We ran revTPSS on Ti2HfVO8 (#6) (remark: doubtful: it includes the strain energy of another functional's geometry) and found that its energy of mixing from TiVO4 and TiHfO4 in the Pmn21 structure is 4.165 meV/atom.